aqueous [B(C2O4)(OH)(H2O)], tetrahedral, singlet, ligand bound by 2 carboxyl O; ligand, in any protonation state: oxalate by B3LYP-D4/C-PCM with 12 explicit outer waters (remark: a species often fell apart among outer waters) -> mean coordination bond length ⟨B–O(carboxyl)⟩ 1.525 Å, mean B–OH bond distance 1.399 Å, mean B–O(water) bond distance 1.467 Å, no. of H-bonds donated to outer H₂O 3, number of H-bonds accepted by the solute from the outer waters 3